DFT results

Crystal; Space group; Case; Functional; Remark; ⁹¹Zr Fermi contact term A_iso [MHz]
HfZrO4; Pc; La on Zr's site next to Ti on Hf's site, polar orthorhombic phase, Hf and Zr in alternate (001) planes, charge 0, spin 1/2, about C1 symmetry, nucleus: Zr with 7 O at 2.03 to 2.29 Å, 2.17 Å from the atom with the most spin; PBEsol on HSE06 geometries; "a lower, rearranged state exists; the isotropic part is numerically unsure by about 3 MHz; the isotropic part lacks core polarization"; 9.20